formula	symmetry	system	functional	E_f [eV]
Mg6VZnO8	P4/mmm	neutral Mg vacancy (site 3 of 3), 32-atom cell, from the pure elements	r2SCAN meta-GGA	2.90
MgPdGa	P-6m2	neutral Pd vacancy, 36-atom cell, from the pure elements	PET-OMat-S (machine-learned potential)	2.01
Sn3GeO8	Cm, #8	neutral Sn vacancy (V(Sn)) (site 1 of 3), 36 atoms per supercell, pure elements as reference	DFT (PBEsol)	11.76
GeSiC	Cm, #8	neutral Si vacancy (V(Si)) (next to 2 C), 36 atoms per supercell, pure elements as reference	r2SCAN meta-GGA	2.52